DFT results

We ran r2SCAN+rVV10 on a surface Cu atom (bonded to O; 2.8 Å below the adsorbate-free surface's top heavy atom; one of 4 alike) beside reacted AlMe2Cl (split into CH3AlCl (on Cu and O) and CH3O (with O from the slab, with no bond to the surface)) on clean Cu2O(111) (coverage 0.81 per nm²) (remark: another termination may be more stable; the surface is metastable, as it has a lower form; other products may be lower) and found that its bond length d(Cu-O) is 1.90 Å.